DFT results

scandium indium carbide (ScIn3C3) (P6_3/mmc) by HSE12s → computed min. direct gap 1.158 eV, hole eff. mass (directional harmonic avg.) 0.237 m0
Ag1 Au2 Fr1 K2 Sb2 (C2/m) by r2SCAN meta-GGA → theoretical density 6.591 g cm⁻³, average nearest-neighbor distance 3.077 Å, a-axis length 10.85 Å, cell parameter along the b axis 6.510 Å, unit cell dimension c 8.227 Å, angle β between the conventional lattice vectors a and c 114.9 deg
NiAs-type TiTe (P63/mmc) by MS2 → electronic density of states near the Fermi level (within about 0.2 eV) 0.679 states/eV per atom, mean magnitude of the group velocity on the Fermi surface 2.187 10⁵ m/s
B1 Ga2 N4 Sc1 (R3m) by HSE06 hybrid DFT → computed min. direct gap 3.454 eV, hole eff. mass (directional harmonic avg.) 0.617 m0
double perovskite Sr2AlTaO6 (Fm-3m), -2% uniaxial strain along [110] by r2SCAN meta-GGA → theoretical density 6.792 g cm⁻³, average nearest-neighbor distance 2.069 Å, minimum first-shell coordination distance d_min of Sr 2.701 Å, distance from strontium to the furthest atom in its first coordination sphere 2.765 Å, strain averaged over the two transverse directions 0.487 %
Ga6 S3 Se2 Te1 (P3m1), +0.5% uniaxial strain along [1-100] by rev-vdW-DF2 → E_strained − E_unstrained 0.128 meV atom⁻¹, uniaxial stress (tension positive) 0.419 GPa
WPt6Ga intermetallic (P4/mmm) by DFT (PBEsol) → heat of formation -0.34 eV per atom
AuNiS2 (P2/c) by DFT-LDA (remark: doubtful: it includes the strain energy of another functional's geometry) → heat of formation -0.32 eV per atom